Crystal  Space group  Method  Formation energy per atom [eV atom⁻¹]
monoclinic Ca₂O₆TiZr  No. 14  r²SCAN  -3.51